Simulation summary

Calculations on Cs2TaNbO6 [Imm2] with HSE06 yield a cell volume per atom of 18.7 Å3/atom.